First-principles data

BO$_{12}$S$_3$Y [No. 15], $\mathrm{F_{O}}$, Wyckoff site 8f, x = 0.02, y = 0.11, z = 0.12, optimal growth conditions for forming this defect; r2SCAN with HSE06 band edges; formation energy with Fermi level in mid gap: 1.06 eV
OZn, $\mathrm{N_{O}}$–$\mathrm{H_{i}}$ center; HSE06 hybrid DFT; metastable transition level above valence band (+3/+2): 0.51 eV; metastable transition level below conduction band (+3/+2): 2.02 eV
Nb4CuSi [P4/mcc], dilute P solute; r2SCAN meta-GGA (remark: it replaces Cu; with a chemical potential of -0.03 eV for the replaced atom); heat of solution from its element: -3.50 eV
ScAl$_{0.767}$Mg$_{0.233}$ [No. 221], random substitutional alloy; r2SCAN meta-GGA; volume: 20.0 Å³ per atom
(100) CuF$_6$Zr surface [No. 2], terminated by a half layer of Cu, with F beneath; r2SCAN meta-GGA; outer atoms move out from slab middle (Cu): -1.50 Å
(10$\bar{1}$4) Al$_3$Ba$_4$Ge$_5$ surface [No. 187], AlGe$_3$-terminated, with 4 Ba beneath and, on the other side, Al$_2$Ge$_2$-terminated, with 4 Ba beneath; r2SCAN meta-GGA; mean surface energy: 0.57 J/m²; mean tensile surface stress averaged over directions: 0.9 N/m
YMg2Ni9 [R-3m], (0001) surface, ending in half a plane of Ni over Mg; r2SCAN meta-GGA; outer atoms move out from slab middle (Ni): -0.09 Å
(001) RhSSn surface [No. 14], Sn-terminated, with RhS beneath; r2SCAN meta-GGA; work function: 4.78 eV
Zn(HSeO3)2·2H2O [P21/c]; r2SCAN+rVV10; exfoliation energy: 27.0 meV/Å²; exfoliation energy: 45 meV/atom; exfoliation energy without relaxing the layer: 54.9 meV/Å²; layer ionisation energy: 7.03 eV
(100) MgO$_4$S surface [No. 62], terminated by a half layer of Mg, with 3 O beneath; r2SCAN meta-GGA; surface energy: 1.02 J/m²
Li4Si2H [Cmmm], (010) surface, ending in Li over Si; r2SCAN meta-GGA; work function: 3.91 eV
GaN, interstitial titanium diffusion, q=+3, unpaired electrons: 1; HSE06 hybrid DFT; migration barrier (within the (0 0 1) plane): 2.00 eV
Be$_2$N$_2$Sr [No. 140], $\mathrm{Be_{i}}$; r2SCAN with HSE06 band edges (remark: further charges may be stable); zero phonon line (hole capture at charge +1): 2.56 eV; relaxation energy (hole capture at charge +1): 0.52 eV; mean phonon energy (hole capture at charge +1): 73 meV; lower bound on the Huang Rhys factor (hole capture at charge +1): 7.0; classical barrier to nonradiative capture (hole capture at charge +1): 2.03 eV; emission peak if radiative (hole capture at charge +1): 2.04 eV
(100) Au$_4$IrZn$_5$ surface [No. 123], terminated by 5 Zn, with IrAu$_4$ beneath and, on the other side, IrAu$_4$-terminated, with 5 Zn beneath; r2SCAN meta-GGA; mean surface energy: 1.44 J/m²; mean tensile surface stress averaged over directions: 1.5 N/m
zinc-blende GaAs [F-43m], C on As's site next to Cu on Ga's site; r2SCAN meta-GGA; transition level above valence band (-1/-2): 0.34 eV; transition level above valence band (-2/-3): 0.69 eV
(010) In$_2$O$_7$Ti$_2$ surface [No. 12], In-terminated, with 2 O beneath; r2SCAN meta-GGA; outer atoms move out from slab middle (In): -0.22 Å